antipolar orthorhombic (Pbca) ZrO2 with Ce on 6.25% of the cation sites, clamped to the polar phase's (111) plane at 0% biaxial strain, in its own lowest orientation, one quasi-random Zr30Ce2O64 cell by DFT-LDA (remark: not checked against measurements) => calculated band gap (counting any defect levels) 2.30 eV
bare tungsten(110), reaction Hf(NMe2)4 → Hf(NMe2)3* + NMe2* (Hf(NMe2)4 = tetrakis(dimethylamido)hafnium) at a full inhibitor layer of trimethoxy(propyl)silane (bound by Si(nPr)(OMe)3 → SiC5H13O2* + CH2O* + ½ H2; 2.0 per nm²), 1.48 nm² supercell, gas pressure 10 Pa by transition-state theory on optB88-vdW//r2SCAN+rVV10 (remark: not checked against measurements; the inhibitors move aside, over an unknown barrier; with estimated vibrations) => log10 of the rate constant of the reaction from the adsorbed state in s⁻¹ (250 °C) -8.6
amorphous In-Ga oxide (In:Ga = 1:1), Ga atom (bonded to 4 O; 3.22 Å from the defect) at an O vacancy (charge 0; the missing O was bonded to 3 In; nearest metals In at 1.8 Å, In at 2.0 Å, In at 2.0 Å, Ga at 3.2 Å and In at 3.6 Å) by HSE06 on r2SCAN geometries (remark: such values missed their lab check; a learned potential made the glass) => quadrupole coupling C_Q of ⁷¹Ga 19.4 MHz
the sublimation 1/2 Hf2(C6H15NSi)2(NMe2)4(s) → HfC10H27N3Si(g) (C6H15NSi has SMILES CC(C)(C)[Si](C)(C)[N-2]), molecular crystal, space group P21/c, 2 formula units per primitive cell by rev-vdW-DF2 (remark: this method missed its lab check on differences between like compounds; this functional's sublimation energies depend on the pseudopotentials) => static sublimation energy (no vibrations) 345.4 kJ/mol, sublimation enthalpy at 298 K (estimated as the static energy minus 2RT) 340.5 kJ/mol
ZrO₂ (Pca2₁) doped with Ti at 6.25% of the cation sublattice, (111) film, -2% biaxial strain, Zr₃₀Ti₂O₆₄ SQS cell, homogeneous polarization switching with polar and spacer layers interchanged by GGA-PBEsol (remark: not checked against measurements) => switching barrier 31.9 meV per formula unit, energy of the reversed state relative to the start, with the dopants left in place 0.0 meV per formula unit, spontaneous polarization (half the charge switched along c) 59.7 μC/cm²
silanol-terminated SiO₂(101) in the α-cristobalite structure, αOH = 4.9 OH/nm² (single silanols only), reaction O-SiH2(NHtBu)* + NH3 → O-SiH2(NH2)* + tBuNH2 (co-reactant's ligand exchange; following O-H* + SiH2(NHtBu)2 → O-SiH2(NHtBu)* + tBuNH2; the grafted Si is bonded to one O of the surface), 1.63 nm² surface cell by ωB97M-V//r2SCAN+rVV10 (remark: r2SCAN+rVV10 missed its lab check on barriers; a higher saddle may lie on the way; a lower path may exist) => activation barrier (from the adsorbed state) 0.93 eV, transition-state energy (relative to the separated reactants) 0.32 eV, overall barrier (largest rise from any state to a later one, desorption included) 1.04 eV
removal of one fluorine atom from an isolated PtF₂ molecule to leave PtF by CCSD(T)//ωB97X-D3(BJ) (remark: not checked against measurements) => bond dissociation energy at 0 K 4.59 eV
clean (112̄0) face of AlN, reaction Ga(CH3)3(g) → Ga(CH3)2* + CH3* (dissociative adsorption; Ga(CH3)2 goes to the N atom and CH3 to the Al atom) at two bonded surface atoms (bare Al and bare N), 1.07 nm² surface cell by rev-vdW-DF2//r2SCAN+rVV10 (remark: not checked against measurements) => adsorption energy before reaction (negative if bound) -1.98 eV, reaction energy (from the separated reactants to the product, at the best site found) -1.67 eV